Calculations on an O atom (neighbours Ga at 1.86 Å (which has 4 O), Ga at 1.87 Å (5 O), Ga at 1.91 Å (4 O); 3.06 Å from the defect) at an O vacancy (charge +2; the missing O was bonded to 2 Ga; nearest metals Ga at 1.9 Å, Ga at 2.7 Å, Ga at 2.8 Å, In at 2.8 Å and Ga at 3.1 Å) in amorphous indium-gallium oxide (1:2 In:Ga) with r²SCAN with a full core hole (remark: such values missed their lab check; a learned potential made the glass) yield an O K-edge NEXAFS onset shift referenced to the same atom without the defect of 0.16 eV and a ΔE_centroid (O K-edge XAS, relative to the same atom without the defect) of 0.37 eV.
With r²SCAN with half a core hole, we obtain for an O atom (of a hydroxyl; neighbours Ga at 1.89 Å (which has 4 O), Zn at 2.02 Å (4 O), Zn at 2.20 Å (5 O); H at 1.007 Å; 1.01 Å from the defect) at interstitial H (charge +1; as a hydroxyl; nearest metals Ga at 2.4 Å, Zn at 2.5 Å, Zn at 2.5 Å, Ga at 2.6 Å and Ga at 2.8 Å) in amorphous Ga-Zn oxide (Ga:Zn = 5:1) (remark: such values missed their lab check; a learned potential made the glass) an O K-edge NEXAFS onset shift referenced to the same atom without the defect of 2.07 eV and a ΔE_centroid (O K-edge XAS, relative to the same atom without the defect) of 1.34 eV.
With LAK with a full core hole on r²SCAN geometries, we obtain for an O atom (neighbours In at 2.10 Å (which has 3 O), In at 2.10 Å (5 O), In at 2.24 Å (6 O); 2.3 Å from the defect) at an O vacancy (charge 0; the missing O was bonded to 4 In; nearest metals In at 1.4 Å, In at 2.0 Å, In at 2.4 Å, In at 2.8 Å and Zn at 3.7 Å) in amorphous indium-zinc oxide (2:1 In:Zn) (remark: such values missed their lab check; a learned potential made the glass) an O K-edge NEXAFS onset shift referenced to the same atom without the defect of -0.28 eV and a ΔE_centroid (O K-edge XAS, relative to the same atom without the defect) of 0.09 eV.
With LAK with a full core hole on r²SCAN geometries, we obtain for an O atom (of a hydroxyl; neighbours In at 2.18 Å (which has 6 O), In at 2.25 Å (6 O); H at 0.967 Å; 0.97 Å from the defect) at interstitial H (charge +1; as a hydroxyl; nearest metals In at 2.7 Å, In at 2.8 Å, In at 3.0 Å, Ga at 3.2 Å and Ga at 3.3 Å) in low-density amorphous InGaZnO4 (5.53 g/cm³) (remark: such values missed their lab check; a learned potential made the glass; includes a lasting rearrangement of the glass) an O K-edge NEXAFS onset shift referenced to the same atom without the defect of 1.58 eV and a ΔE_centroid (O K-edge XAS, relative to the same atom without the defect) of 0.57 eV.
Calculations on an O atom (of a hydroxyl; neighbours Ga at 1.88 Å (which has 4 O), In at 2.11 Å (4 O); H at 1.005 Å; 1.0 Å from the defect) at interstitial H (charge +1; as a hydroxyl; nearest metals Ga at 2.4 Å, Ga at 2.5 Å, In at 2.6 Å, Ga at 2.7 Å and In at 3.0 Å) in a-InGaZnO (In:Ga:Zn = 1:2:1) with r²SCAN with half a core hole (remark: such values missed their lab check; a learned potential made the glass) yield an O K-edge NEXAFS onset shift referenced to the same atom without the defect of 1.98 eV and a ΔE_centroid (O K-edge XAS, relative to the same atom without the defect) of 1.73 eV.
Calculations on an O atom (neighbours In at 2.10 Å (which has 5 O), In at 2.14 Å (5 O), In at 2.18 Å (5 O); 2.86 Å from the defect) at an O vacancy (charge +2; the missing O was bonded to 4 In; nearest metals In at 2.2 Å, In at 2.4 Å, In at 2.7 Å, In at 2.7 Å and In at 3.3 Å) in amorphous indium-gallium oxide (3:1 In:Ga) with LAK with a full core hole on r²SCAN geometries (remark: such values missed their lab check; a learned potential made the glass; includes a lasting rearrangement of the glass) yield an O K-edge NEXAFS onset shift referenced to the same atom without the defect of -0.80 eV and a ΔE_centroid (O K-edge XAS, relative to the same atom without the defect) of 0.03 eV.
Calculations on an O atom (neighbours In at 2.13 Å (which has 4 O), In at 2.21 Å (5 O), In at 2.38 Å (6 O), In at 2.40 Å (5 O); 2.5 Å from the defect) at an O vacancy (charge +2; the missing O was bonded to 4 In; nearest metals In at 2.3 Å, In at 2.5 Å, In at 2.5 Å, In at 3.1 Å and In at 3.6 Å) in amorphous In-Ga-Zn oxide (In:Ga:Zn = 10:1:1) with LAK with a full core hole on r²SCAN geometries (remark: such values missed their lab check; a learned potential made the glass) yield an O K-edge NEXAFS onset shift referenced to the same atom without the defect of -0.11 eV and a ΔE_centroid (O K-edge XAS, relative to the same atom without the defect) of -0.31 eV.
With LAK with a full core hole on r²SCAN geometries, we obtain for an O atom (of a hydroxyl; neighbours Ga at 1.99 Å (which has 6 O), In at 2.21 Å (5 O), In at 2.51 Å (6 O); H at 0.982 Å; 0.98 Å from the defect) at interstitial H (charge +1; as a hydroxyl; nearest metals Ga at 2.4 Å, In at 2.6 Å, In at 2.7 Å, Zn at 2.8 Å and In at 3.0 Å) in a-InGaZnO (In:Ga:Zn = 3:1:1) (remark: such values missed their lab check; a learned potential made the glass) an O K-edge NEXAFS onset shift referenced to the same atom without the defect of 2.06 eV and a ΔE_centroid (O K-edge XAS, relative to the same atom without the defect) of 0.82 eV.
Calculations on an O atom (neighbours Ga at 1.86 Å (which has 4 O), Ga at 1.89 Å (4 O), In at 2.17 Å (7 O); 3.36 Å from the defect) at an O vacancy (charge +2; the missing O was bonded to 1 Ga and 2 Zn; nearest metals Zn at 2.3 Å, Zn at 2.4 Å, Zn at 2.9 Å, Ga at 3.0 Å and Ga at 3.1 Å) in a-InGaZnO (In:Ga:Zn = 1:3:6) with LAK with a full core hole on r²SCAN geometries (remark: such values missed their lab check; a learned potential made the glass; includes a lasting rearrangement of the glass) yield an O K-edge NEXAFS onset shift referenced to the same atom without the defect of 0.25 eV and a ΔE_centroid (O K-edge XAS, relative to the same atom without the defect) of -0.30 eV.
With r²SCAN with a full core hole, we obtain for an O atom (of a hydroxyl; neighbours Ga at 1.95 Å (which has 5 O), Ga at 2.03 Å (6 O), In at 2.32 Å (5 O); H at 0.994 Å; 0.99 Å from the defect) at interstitial H (charge +1; as a hydroxyl; nearest metals Ga at 2.5 Å, Ga at 2.6 Å, Ga at 2.6 Å, In at 2.8 Å and In at 2.9 Å) in amorphous indium-gallium oxide (2:1 In:Ga) (remark: such values missed their lab check; a learned potential made the glass) an O K-edge NEXAFS onset shift referenced to the same atom without the defect of 1.93 eV and a ΔE_centroid (O K-edge XAS, relative to the same atom without the defect) of 1.24 eV.
Calculations on an O atom (neighbours Ga at 1.92 Å (which has 4 O), In at 2.15 Å (5 O), Ga at 2.18 Å (5 O), In at 2.19 Å (5 O); 2.5 Å from the defect) at an O vacancy (charge +2; the missing O was bonded to 1 In and 2 Ga; nearest metals In at 2.2 Å, Ga at 2.7 Å, Ga at 2.8 Å, In at 3.3 Å and Ga at 3.5 Å) in a-InGaZnO (In:Ga:Zn = 1:4:1) with r²SCAN with half a core hole (remark: such values missed their lab check; a learned potential made the glass) yield an O K-edge NEXAFS onset shift referenced to the same atom without the defect of -0.70 eV and a ΔE_centroid (O K-edge XAS, relative to the same atom without the defect) of -0.19 eV.
Calculations on an O atom (of a hydroxyl; neighbours Zn at 2.07 Å (which has 5 O), Zn at 2.13 Å (4 O), In at 2.36 Å (6 O); H at 0.968 Å; 0.97 Å from the defect) at interstitial H (charge +1; as a hydroxyl; nearest metals Zn at 2.5 Å, Zn at 2.5 Å, Zn at 2.7 Å, Zn at 2.7 Å and In at 2.8 Å) in amorphous In-Zn oxide (In:Zn = 1:2) with r²SCAN with half a core hole (remark: such values missed their lab check; a learned potential made the glass) yield an O K-edge NEXAFS onset shift referenced to the same atom without the defect of 2.02 eV and a ΔE_centroid (O K-edge XAS, relative to the same atom without the defect) of 1.58 eV.
With r²SCAN with half a core hole, we obtain for an O atom (neighbours Ga at 1.81 Å (which has 4 O), Ga at 1.87 Å (4 O), Zn at 1.92 Å (4 O); 2.65 Å from the defect) at an O vacancy (charge 0; the missing O was bonded to 1 In, 2 Ga and 1 Zn; nearest metals In at 1.6 Å, Ga at 1.7 Å, Ga at 2.3 Å, Zn at 2.8 Å and Ga at 3.4 Å) in a-InGaZnO (In:Ga:Zn = 2:3:1) (remark: such values missed their lab check; a learned potential made the glass) an O K-edge NEXAFS onset shift referenced to the same atom without the defect of -0.70 eV and a ΔE_centroid (O K-edge XAS, relative to the same atom without the defect) of 0.01 eV.
Calculations on an O atom (neighbours Ga at 1.81 Å (which has 4 O), Zn at 1.94 Å (3 O), In at 2.09 Å (5 O); 2.86 Å from the defect) at an O vacancy (charge 0; the missing O was bonded to 1 Ga and 3 Zn; nearest metals Zn at 1.6 Å, Ga at 1.7 Å, Zn at 2.3 Å, Zn at 2.5 Å and In at 3.2 Å) in a-InGaZnO (In:Ga:Zn = 3:2:1) with LAK with a full core hole on r²SCAN geometries (remark: such values missed their lab check; a learned potential made the glass) yield an O K-edge NEXAFS onset shift referenced to the same atom without the defect of 0.26 eV and a ΔE_centroid (O K-edge XAS, relative to the same atom without the defect) of -0.07 eV.
With r²SCAN with half a core hole, we obtain for an O atom (neighbours Ga at 1.87 Å (which has 4 O), Ga at 1.91 Å (4 O), Ga at 2.01 Å (5 O), Zn at 2.37 Å (4 O); 2.94 Å from the defect) at an O vacancy (charge 0; the missing O was bonded to 1 Ga and 2 Zn; nearest metals Ga at 1.5 Å, Zn at 1.5 Å, Zn at 1.9 Å, Ga at 3.0 Å and Zn at 3.3 Å) in amorphous gallium-zinc oxide (1:2 Ga:Zn) (remark: such values missed their lab check; a learned potential made the glass) an O K-edge NEXAFS onset shift referenced to the same atom without the defect of -0.54 eV and a ΔE_centroid (O K-edge XAS, relative to the same atom without the defect) of -0.12 eV.
Calculations on an O atom (neighbours Ga at 1.93 Å (which has 4 O), Zn at 1.98 Å (4 O), In at 2.27 Å (5 O), In at 2.31 Å (6 O); 2.77 Å from the defect) at an O vacancy (charge +2; the missing O was bonded to 2 In, 1 Ga and 1 Zn; nearest metals In at 1.9 Å, Ga at 2.0 Å, In at 2.6 Å, In at 2.9 Å and Zn at 3.2 Å) in a-InGaZnO (In:Ga:Zn = 3:1:2) with r²SCAN with a full core hole (remark: such values missed their lab check; a learned potential made the glass; includes a lasting rearrangement of the glass) yield an O K-edge NEXAFS onset shift referenced to the same atom without the defect of 0.02 eV and a ΔE_centroid (O K-edge XAS, relative to the same atom without the defect) of -0.06 eV.
With r²SCAN with a full core hole, we obtain for an O atom (of a hydroxyl; neighbours Ga at 1.90 Å (which has 5 O), Ga at 2.10 Å (6 O); H at 0.973 Å; 0.97 Å from the defect) at interstitial H (charge +1; as a hydroxyl; nearest metals Ga at 2.3 Å, Ga at 2.6 Å, Ga at 2.7 Å, Ga at 2.7 Å and Ga at 2.9 Å) in amorphous Ga2O3 (a-Ga2O3) (remark: such values missed their lab check; a learned potential made the glass) an O K-edge NEXAFS onset shift referenced to the same atom without the defect of 1.90 eV and a ΔE_centroid (O K-edge XAS, relative to the same atom without the defect) of 0.54 eV.
With r²SCAN with half a core hole, we obtain for an O atom (neighbours In at 2.22 Å (which has 5 O), In at 2.24 Å (5 O), Ga at 2.24 Å (5 O), In at 2.30 Å (5 O); 2.42 Å from the defect) at an O vacancy (charge +2; the missing O was bonded to 2 In and 1 Ga; nearest metals In at 1.9 Å, In at 2.3 Å, Ga at 2.6 Å, Ga at 3.1 Å and In at 3.2 Å) in amorphous indium-gallium oxide (1:1 In:Ga) (remark: such values missed their lab check; a learned potential made the glass) an O K-edge NEXAFS onset shift referenced to the same atom without the defect of -0.12 eV and a ΔE_centroid (O K-edge XAS, relative to the same atom without the defect) of -0.33 eV.
Calculations on an O atom (neighbours Ga at 1.84 Å (which has 4 O), Ga at 1.86 Å (4 O), Ga at 1.94 Å (3 O); 3.18 Å from the defect) at an O vacancy (charge 0; the missing O was bonded to 2 Ga and 1 Zn; nearest metals Zn at 1.6 Å, Ga at 1.6 Å, Ga at 2.7 Å, Zn at 3.7 Å and Ga at 3.7 Å) in amorphous Ga-Zn oxide (Ga:Zn = 1:1) with LAK with a full core hole on r²SCAN geometries (remark: such values missed their lab check; a learned potential made the glass) yield an O K-edge NEXAFS onset shift referenced to the same atom without the defect of -0.40 eV and a ΔE_centroid (O K-edge XAS, relative to the same atom without the defect) of 0.02 eV.
Calculations on an O atom (neighbours Zn at 1.99 Å (which has 4 O), Zn at 2.00 Å (4 O), Zn at 2.06 Å (4 O), In at 2.20 Å (4 O); 2.74 Å from the defect) at an O vacancy (charge +2; the missing O was bonded to 1 In and 3 Zn; nearest metals Zn at 2.3 Å, Zn at 2.3 Å, Zn at 2.5 Å, In at 2.5 Å and Zn at 3.1 Å) in amorphous In-Zn oxide (In:Zn = 1:3) with r²SCAN with a full core hole (remark: such values missed their lab check; a learned potential made the glass; includes a lasting rearrangement of the glass) yield an O K-edge NEXAFS onset shift referenced to the same atom without the defect of -0.30 eV and a ΔE_centroid (O K-edge XAS, relative to the same atom without the defect) of 0.08 eV.
With LAK with a full core hole on r²SCAN geometries, we obtain for the O atom (of those within 4 Å) whose 1s level changes most at an O vacancy (charge 0) in amorphous In-Ga-Zn oxide (In:Ga:Zn = 1:1:4) (remark: such values missed their lab check; a learned potential made the glass; some sites may ionize in a larger cell; some sites include a lasting rearrangement of the glass) a maximum signed shift among 25 sites of the O K-edge NEXAFS onset from that of the same atom in the defect-free cell of 0.84 eV, an O K-edge onset shift std. dev. (1σ, 25 sites) of 0.32 eV, an E_onset(defect) − E_onset(defect-free) for the O K edge of the same atom, averaged over the 5 sites bound to 1 Ga and 3 Zn of -0.18 eV, an E_onset(defect) − E_onset(defect-free) for the O K edge of the same atom, averaged over the 3 sites bound to 2 In and 2 Zn of -0.11 eV, a ΔE_onset(O K-edge), defect minus pristine at the same atom, mean of 3 sites bonded to 1 In, 1 Ga and 2 Zn of -0.22 eV and a mean O K-edge threshold shift with respect to the defect-free structure at the same site, 5 sites bonded to 4 Zn of -0.31 eV.
Calculations on an O atom (of a hydroxyl; neighbours Zn at 1.95 Å (which has 5 O), In at 2.10 Å (6 O); H at 0.983 Å; 0.98 Å from the defect) at interstitial H (charge +1; as a hydroxyl; nearest metals Zn at 2.3 Å, In at 2.6 Å, Ga at 2.8 Å, Zn at 2.9 Å and Ga at 2.9 Å) in a-InGaZnO (In:Ga:Zn = 1:3:2) with LAK with a full core hole on r²SCAN geometries (remark: such values missed their lab check; a learned potential made the glass; includes a lasting rearrangement of the glass) yield an O K-edge NEXAFS onset shift referenced to the same atom without the defect of 1.98 eV and a ΔE_centroid (O K-edge XAS, relative to the same atom without the defect) of 0.68 eV.
With r²SCAN with half a core hole, we obtain for an O atom (neighbours Ga at 1.81 Å (which has 4 O), Zn at 1.95 Å (4 O), Zn at 1.95 Å (4 O); 3.22 Å from the defect) at an O vacancy (charge 0; the missing O was bonded to 1 Ga and 3 Zn; nearest metals Zn at 1.4 Å, Zn at 1.8 Å, Zn at 1.9 Å, Ga at 3.0 Å and Zn at 3.4 Å) in amorphous Ga-Zn oxide (Ga:Zn = 1:5) (remark: such values missed their lab check; a learned potential made the glass; includes a lasting rearrangement of the glass) an O K-edge NEXAFS onset shift referenced to the same atom without the defect of -0.52 eV and a ΔE_centroid (O K-edge XAS, relative to the same atom without the defect) of -0.11 eV.
With r²SCAN with a full core hole, we obtain for an O atom (of a hydroxyl; neighbours In at 2.22 Å (which has 5 O), In at 2.26 Å (5 O), In at 2.27 Å (6 O); H at 1.002 Å; 1.0 Å from the defect) at interstitial H (charge +1; as a hydroxyl; nearest metals In at 2.5 Å, In at 2.6 Å, In at 2.7 Å, In at 2.8 Å and Zn at 2.9 Å) in amorphous indium-zinc oxide (5:1 In:Zn) (remark: such values missed their lab check; a learned potential made the glass) an O K-edge NEXAFS onset shift referenced to the same atom without the defect of 1.55 eV and a ΔE_centroid (O K-edge XAS, relative to the same atom without the defect) of 1.33 eV.
Calculations on an O atom (neighbours Ga at 1.94 Å (which has 4 O), Zn at 2.00 Å (4 O), Zn at 2.02 Å (3 O), Zn at 2.04 Å (4 O); 2.5 Å from the defect) at an O vacancy (charge 0; the missing O was bonded to 2 In and 2 Zn; nearest metals Zn at 1.6 Å, In at 1.9 Å, In at 2.4 Å, Zn at 2.6 Å and Ga at 3.3 Å) in a-InGaZnO (In:Ga:Zn = 1:1:2) with r²SCAN with a full core hole (remark: such values missed their lab check; a learned potential made the glass) yield an O K-edge NEXAFS onset shift referenced to the same atom without the defect of -0.19 eV and a ΔE_centroid (O K-edge XAS, relative to the same atom without the defect) of -0.16 eV.
With LAK with a full core hole on r²SCAN geometries, we obtain for an O atom (neighbours Ga at 1.90 Å (which has 4 O), Ga at 1.93 Å (4 O), Ga at 1.98 Å (4 O); 3.88 Å from the defect) at an O vacancy (charge +2; the missing O was bonded to 3 Ga; nearest metals Ga at 2.0 Å, Ga at 2.1 Å, Ga at 2.5 Å, In at 3.0 Å and Ga at 3.3 Å) in amorphous indium-gallium oxide (1:5 In:Ga) (remark: such values missed their lab check; a learned potential made the glass) an O K-edge NEXAFS onset shift referenced to the same atom without the defect of 0.14 eV and a ΔE_centroid (O K-edge XAS, relative to the same atom without the defect) of -0.17 eV.
Calculations on an O atom (of a hydroxyl; neighbours Ga at 1.91 Å (which has 5 O), Zn at 1.94 Å (4 O); H at 0.975 Å; 0.97 Å from the defect) at interstitial H (charge +1; as a hydroxyl; nearest metals Zn at 2.3 Å, Ga at 2.4 Å, Ga at 2.9 Å, Zn at 3.0 Å and Ga at 3.1 Å) in amorphous gallium-zinc oxide (2:1 Ga:Zn) with r²SCAN with a full core hole (remark: such values missed their lab check; a learned potential made the glass; includes a lasting rearrangement of the glass) yield an O K-edge NEXAFS onset shift referenced to the same atom without the defect of 1.77 eV and a ΔE_centroid (O K-edge XAS, relative to the same atom without the defect) of 0.76 eV.